Calculated properties

At the HSE level, InGaS₃ (P6₁, hexagonal) shows a magnetic moment of 0.0 Bohr magnetons per atom.
According to r²SCAN+rVV10, MgBeSi2As4 (I-4) has a bulk modulus of 75 GPa.